Simulation summary

Within rev-vdW-DF2, the reaction RhO2* → RhO* + O* on Rh(211) is found to have a TS Rh···O distance (bond cleavage) of 2.49 Å, a rigid-slab imaginary frequency at the first-order saddle point, given as a positive number of 184 1/cm, a q_Bader(ads) at the TS of -1.16 e and a change in forward activation energy on including zero-point energy of -0.02 eV.